{"formula": "CaTl2O4", "sg": "Cmcm", "case": "Ba substituting for Ca, 1 in 6", "xc": "HSE06", "theoretical widest gap near the Fermi level [eV]": 1.033, "theoretical gap between filled and empty levels [eV]": 1.033}
{"formula": "ZrSnS2Se2", "sg": "P-3m1", "case": "Sb substituting for Sn, 1 in 4", "xc": "LDA", "substitution energy [eV]": 1.01}
{"formula": "CaPd4Ga2Al", "sg": "R-3m", "xc": "PBEsol", "remark": "without LO-TO splitting", "highest zone-center phonon frequency [cm-1]": 382}
{"formula": "rhombohedral Cs2F6GaNa", "sg": "R-3m", "case": "Sr_{Cs} center (19-fold site), sublattice concentration 1/8", "xc": "PBEsol", "net spin moment of the cell [μB]": 1}
{"formula": "In3AlN3P", "sg": "P3m1", "xc": "HSE06", "density of states within about 0.4 eV of the Fermi level [states/eV per atom]": 0.059}
{"formula": "orthorhombic BN2Ti4", "sg": "Cmcm", "case": "V_{B}^0 center, simulation box of 42 atoms", "xc": "r2SCAN+D3(BJ)", "density of states within about 0.4 eV of the Fermi level [states/eV per atom]": 0.461}
{"formula": "monoclinic BrCoTe", "sg": "C2/m", "case": "2D slab, 5 layers thick", "xc": "optPBE-vdW", "ionization energy [eV]": 5.19}
{"formula": "NpSeO5", "sg": "P21/m", "case": "sheet, 2 layers", "xc": "HSE06+D3(BJ)", "remark": "doubtful: the result may owe much to the strain of another method's geometry", "theoretical band gap [eV]": 3.28}
{"formula": "Ir", "case": "(0001) film, about 13 Å thick", "xc": "HISS+SOC", "theoretical band gap [eV]": 0.00}
{"formula": "tetragonal NbPd4 (100)", "sg": "I4/m", "case": "slab thickness = 6.2 Å", "xc": "HSE06", "remark": "doubtful: it includes the strain energy of another functional's geometry", "surface energy [J/m2]": 2.06}
{"formula": "FeO6Sb2", "case": "(100)-cut slab, ~9 Å thick, outermost O replaced by S", "xc": "HISS", "remark": "doubtful: the run may have ended in a false, metastable or unconverged electronic or spin state", "theoretical band gap [eV]": 0.43}
{"formula": "C15 Cr2Nb", "sg": "Fd-3m", "case": "Ag_{Nb} center, sublattice concentration 1/8", "xc": "LDA", "remark": "doubtful: it includes the strain energy of another functional's geometry", "substitution energy [eV]": 1.32}
{"formula": "Zr6AlTe2", "sg": "P31m", "case": "Br substituting for Te, 1 in 6", "xc": "HSE06", "density of states within about 0.4 eV of the Fermi level [states/eV per atom]": 0.602}
{"formula": "hcp Fe", "sg": "P63/mmc", "case": "Zr substituting for Fe, 1 in 36", "xc": "PBEsol", "remark": "doubtful", "lattice constant a [Å]": 2.452, "lattice constant c [Å]": 3.902, "mean distance from the doped site to its 12 nearest neighbours [Å]": 2.531, "change in volume per atom [%]": 3.539}
{"formula": "hexagonal CuNi (10-10)", "sg": "P6_3/mmc", "case": "slab thickness = 6.4 Å", "xc": "PBEsol", "net magnetic moment [μB/atom]": 0.21}
{"formula": "Heusler Au2HfIn", "case": "Zn_{In} center, sublattice concentration 1/8", "xc": "r2SCAN+SOC", "remark": "doubtful: it includes the strain energy of another functional's geometry", "substitution energy [eV]": -0.34}